Computed values

1. Fe₄CoNi₃ (I4/mmm, #139), substitutional silver on the nickel site (Ag_{Ni}) (next to 2 Co, 8 Fe and 2 Ni), 1 in every 12 substituted: DFT-PBEsol unit-cell edge length a 5.002 angstrom, c lattice constant 7.021 angstrom, average distance from the dopant site to its 12 nearest neighbors 2.558 angstrom, lattice volume change on a per-atom basis 2.056 %
2. SrRu₂P₂ (I4/mmm, #139), substitutional palladium on the ruthenium site (Pd_{Ru}), 1 in every 10 substituted: DFT-r2SCAN unit-cell edge length a 4.011 angstrom, c lattice constant 11.54 angstrom, average distance from the dopant site to its 4 nearest neighbors 2.414 angstrom, lattice volume change on a per-atom basis 0.897 %
3. wurtzite BN: DFT-r2SCAN unit-cell edge length a 2.546 angstrom, c lattice constant 4.212 angstrom [measured: a = 2.55, c = 4.213 Å (w-BN, 298 K, X-ray structural analysis)]
4. Pd₂Si (Fm-3m, #225), substitutional aluminum on the silicon site (Al_{Si}), 1 in every 8 substituted: DFT-r2SCAN unit-cell edge length a 5.693 angstrom, average distance from the dopant site to its 8 nearest neighbors 2.508 angstrom, lattice volume change on a per-atom basis 0.426 %
5. Y₃Rh₂PdIn₃ (P-62m, #189): DFT-r2SCAN unit-cell edge length a 7.531 angstrom, c lattice constant 3.914 angstrom, mass per unit volume 7.977 g cm⁻³, mean distance to the closest neighbouring atom 2.856 angstrom, shortest interatomic distance d_min 2.757 angstrom
6. CdI2-type HfS₂, substitutional cobalt on the hafnium site (Co_{Hf}), 1 in every 9 substituted: r²SCAN+rVV10 unit-cell edge length a 3.595 angstrom, c lattice constant 5.759 angstrom, average distance from the dopant site to its 6 nearest neighbors 2.356 angstrom, lattice volume change on a per-atom basis -3.955 %
7. SnSi4C2Ge3 (Cm): DFT-r2SCAN unit-cell edge length a 6.355 angstrom, unit-cell parameter b 18.50 angstrom, c lattice constant 3.553 angstrom
8. Ge₅Si (P2₁, #4), substitutional phosphorus on the silicon site (P_{Si}), 1 in every 4 substituted: DFT-r2SCAN unit-cell edge length a 5.923 angstrom, unit-cell parameter b 6.949 angstrom, c lattice constant 5.954 angstrom, average distance from the dopant site to its 4 nearest neighbors 2.464 angstrom, lattice volume change on a per-atom basis 0.280 %
9. hP12-WB₂ (P6₃/mmc, #194), substitutional aluminum on the boron site (Al_{B}) (site 2 of 3), 1 in every 32 substituted: DFT-r2SCAN unit-cell edge length a 3.044 angstrom, c lattice constant 14.01 angstrom, average distance from the dopant site to its 3 nearest neighbors 1.915 angstrom, lattice volume change on a per-atom basis 2.566 %
10. ScInAlN₃ (P2/m, #10): DFT-r2SCAN unit-cell edge length a 5.428 angstrom, unit-cell parameter b 3.129 angstrom, c lattice constant 7.669 angstrom
11. Nb₂MoSe₂Te₄ (P3m1, #156), substitutional phosphorus on the selenium site (P_{Se}) (site 2 of 2), dopant: P, 25%: rVV10 unit-cell edge length a 3.619 angstrom, c lattice constant 20.42 angstrom, average distance from the dopant site to its 3 nearest neighbors 2.461 angstrom, lattice volume change on a per-atom basis -2.717 %
12. M'-type GdTaO₄, substitutional bismuth on the tantalum site (Bi_{Ta}), 1 in every 4 substituted: DFT-PBEsol unit-cell edge length a 5.184 angstrom, unit-cell parameter b 5.498 angstrom, c lattice constant 5.373 angstrom, average distance from the dopant site to its 6 nearest neighbors 2.127 angstrom, lattice volume change on a per-atom basis 2.002 %
13. Ga3Al3P2As4 (Pm), Cd substituting for Ga (site 1 of 3), 8.33% Cd: DFT-r2SCAN unit-cell edge length a 5.623 angstrom, unit-cell parameter b 3.969 angstrom, c lattice constant 11.91 angstrom, average distance from the dopant site to its 4 nearest neighbors 2.559 angstrom, lattice volume change on a per-atom basis 0.843 %
14. α-Ga₄GeO₈, substitutional molybdenum on the gallium site (Mo_{Ga}) (4-fold site), dopant: Mo, 8.33%: DFT-r2SCAN unit-cell edge length a 12.10 angstrom, unit-cell parameter b 2.985 angstrom, c lattice constant 9.539 angstrom, average distance from the dopant site to its 4 nearest neighbors 1.990 angstrom, lattice volume change on a per-atom basis 0.380 %
15. WMo3Se4Te4 (Pmm2), In substituting for Mo (site 3 of 3), 1 in 6: r²SCAN+rVV10 unit-cell edge length a 3.414 angstrom, unit-cell parameter b 13.84 angstrom, c lattice constant 6.097 angstrom, average distance from the dopant site to its 6 nearest neighbors 2.838 angstrom, lattice volume change on a per-atom basis 3.117 %
16. Cu₇Al₆ (R-3m, #166), substitutional cobalt on the copper site (Co_{Cu}) (12-fold site), 1 in every 28 substituted: DFT-r2SCAN unit-cell edge length a 4.860 angstrom, c lattice constant 25.19 angstrom, average distance from the dopant site to its 12 nearest neighbors 2.557 angstrom, lattice volume change on a per-atom basis -0.385 %